Computed values

Within DFT (r2SCAN), Sr2Rh3ZnGa4 (P-4m2, tetragonal) is found to have a shear modulus of 25.1 GPa, a Young's modulus of 69.1 GPa, a Poisson ratio of 0.38, a density of 7.14 g/cm³, a hydrostatic bulk modulus of 92.2 GPa and a universal anisotropy index of 1.1. Within DFT (r2SCAN), ZnIn8Bi2 (Immm, orthorhombic) is found to have a shear modulus of 8.6 GPa, a Young's modulus of 24.0 GPa, a Poisson ratio of 0.40, a density of 7.71 g/cm³, a hydrostatic bulk modulus of 38.7 GPa and a universal anisotropy index of 0.25. Within DFT (r2SCAN), Ti3Ir2In3 (P-62m, hexagonal) is found to have a shear modulus of 74.4 GPa, a Young's modulus of 192 GPa, a Poisson ratio of 0.29, a density of 10.3 g/cm³, a hydrostatic bulk modulus of 150 GPa and a universal anisotropy index of 0.11. Within DFT (r2SCAN), Y2Mg (Cmcm) is found to have a shear modulus of 20.4 GPa, a Young's modulus of 52.7 GPa, a Poisson ratio of 0.29, a density of 3.80 g/cm³, a hydrostatic bulk modulus of 42.5 GPa and a universal anisotropy index of 6.1. ZrRh2Zn (Fm-3m) was studied in DFT (r2SCAN), where its shear modulus equals 72.6 GPa, its Young's modulus equals 193 GPa, its Poisson ratio equals 0.33, its density equals 9.82 g/cm³, its hydrostatic bulk modulus equals 191 GPa and its universal anisotropy index equals 0.31. Fe2CoSi (Immm, orthorhombic) was studied in DFT (r2SCAN), where its shear modulus equals 97.8 GPa, its Young's modulus equals 251 GPa, its Poisson ratio equals 0.28, its density equals 7.42 g/cm³, its hydrostatic bulk modulus equals 193 GPa and its universal anisotropy index equals 1.4. orthorhombic CsMgH3 was studied in DFT (r2SCAN), where its shear modulus equals 16.4 GPa, its Young's modulus equals 39.0 GPa, its Poisson ratio equals 0.19, its density equals 3.07 g/cm³, its hydrostatic bulk modulus equals 20.8 GPa and its universal anisotropy index equals 0.13. Measurements on MgS (Fm-3m) find a bulk modulus of 78.9 GPa. Measurements on MgS (cubic, Fm-3m) find a density of 2.68 g/cm³ (theoretical density). Within DFT (r2SCAN), MgS (P42/mnm) is found to have a shear modulus of 12.4 GPa, a Young's modulus of 34.5 GPa, a Poisson ratio of 0.39, a density of 1.98 g/cm³, a hydrostatic bulk modulus of 53.0 GPa and a universal anisotropy index of 4.8. Within DFT (r2SCAN), Ca6Ga5Al (Cmmm, orthorhombic) is found to have a shear modulus of 27.3 GPa, a Young's modulus of 67.3 GPa, a Poisson ratio of 0.23, a density of 3.49 g/cm³, a hydrostatic bulk modulus of 41.8 GPa and a universal anisotropy index of 2.4. Sc2NiZn16 (R3m, rhombohedral) was studied in DFT (r2SCAN), where its shear modulus equals 50.8 GPa, its Young's modulus equals 131 GPa, its Poisson ratio equals 0.29, its density equals 7.12 g/cm³, its hydrostatic bulk modulus equals 102 GPa and its universal anisotropy index equals 0.09. Mg2InN (R-3m, rhombohedral) was studied in DFT (r2SCAN), where its shear modulus equals 35.2 GPa, its Young's modulus equals 89.9 GPa, its Poisson ratio equals 0.28, its density equals 4.34 g/cm³, its hydrostatic bulk modulus equals 64.2 GPa and its universal anisotropy index equals 3.0. Ca3HfZr2N6 (C2/m, monoclinic) was studied in DFT (r2SCAN), where its shear modulus equals 136 GPa, its Young's modulus equals 325 GPa, its Poisson ratio equals 0.19, its density equals 5.93 g/cm³, its hydrostatic bulk modulus equals 177 GPa and its universal anisotropy index equals 0.07.